Calculated properties

We ran r2SCAN+rVV10 on the (001) surface of YBi2O4I (P4/mmm) (against: water) and found that its ionisation energy by the slab's functional is 6.77 eV and its electron affinity by the slab's functional is 4.88 eV.
We ran r2SCAN on Ca3Mg2Sb2Te2 (C2/c, No. 15) and found that its energy of formation is -1.22 eV per atom.
We ran HSE with spin-orbit coupling, exact exchange interpolated by composition on GaIn3As3P (ε = −2%) and found that its height of the lowest X or L valley is 0.433 eV.
We ran PBE on TlCu2Se2 (I4/mmm, No. 139) and found that its theoretical band gap is 0.00 eV.
When a 1-micrometre layer of GaAs containing 1 × 10¹⁵ dopant atoms per cubic centimetre is calculated with PBEsol, the energy above the binaries is 0.0 meV per atom.
When TlCu4Ga3Cl16 (C222, No. 21) is calculated with PBE0, the net moment is 0.00 μB per atom.
We ran r2SCAN on BaAcAl6 (Pmma, No. 51) and found that its density is 4.34 g/cm³, its energy above competing phases is 15 meV/atom, its cohesive energy is 3.73 eV/atom and its states at Fermi level is 0.37 per eV per atom.
When ScGa2AlO6 (Pna21, No. 33) is calculated with r2SCAN, the theoretical band gap is 4.47 eV.
When LaSnTe3 (P4/nmm, No. 129) is calculated with PBEsol, the energy of formation is -0.94 eV per atom.
We ran r2SCAN on BaSiN2 (Cmce, No. 64) and found that its energy of formation is -1.37 eV per atom.
We ran r2SCAN+D4 on the (203) surface of CuXeI (P4/nmm, No. 129) and found that its surface energy is 0.10 J/m².
We ran PBE on PdTl2 (I4/mcm, No. 140) and found that its energy of formation is -0.13 eV per atom.
When a 4H-SiC crystal grown at 2200 °C (anion share 1) with Al incorporated at 10^20.3 cm⁻³ is calculated with our DFT code (r2SCAN), the log10 of the holes per cm³ is 20.11, the log10 of the compensating charge per cm³ is 16.07 and the supersaturation is -0.359 eV.
We ran r2SCAN+rVV10 on antifluorite K2PtCl6 and found that its net moment is 0.00 μB per atom.
When 33.5 nm As-doped Si (3×10²⁰ cm⁻³) on B-doped Si (5×10¹⁸ cm⁻³) after annealing at 1250 °C for 0.005 s with 5 times the interstitial concentration is calculated with VASP (r2SCAN) with the Fermi model, the drive-in is 8.60 nm, the sheet resistance is 170 Ω/sq, the slope at the junction is 1.74 nm/decade and the active dopant at the surface is 22.2 10¹⁹ cm⁻³.
When Y2BrF5 (P21/c, No. 14) is calculated with GW (G0W0 from r2SCAN), the theoretical band gap is 7.82 eV.
When ordered W0.5Mo0.5B (I41md, No. 109) is calculated with r2SCAN, the energy of formation is -0.46 eV per atom.
When the (111) surface of RhCu6Au (Fm-3m, No. 225) is calculated with RPBE, the adsorption energy of C by RPBE is 2.63 eV.
When MgInAlO4 (C2/m, No. 12) is calculated with r2SCAN, the energy of formation is -2.69 eV per atom.
When K2ThS3 (C2/m, No. 12) is calculated with r2SCAN+rVV10, the volume is 28.6 Å³ per atom.
When Ru: the Ru(0001) surface with 1 Cu, 1 O and 1 H added, structure 32ec19 is calculated with our DFT code (PBEsol), the energy from the start is -0.82 eV.
When the NV⁻ center in diamond with Ge at the cap site is calculated with our DFT code (PBE, 216 sites), the zero-field splitting D is 2069 MHz and the contact coupling a of ¹³C at C1 is 124 MHz.
We ran r2SCAN on Lu3Zr7Pt6 (Amm2) and found that its energy of formation is -0.97 eV per atom.
We ran r2SCAN on ThRuGa2 (Cmcm, No. 63) and found that its density is 10.11 g/cm³, its cohesive energy is 5.08 eV/atom and its states at Fermi level is 0.47 per eV per atom.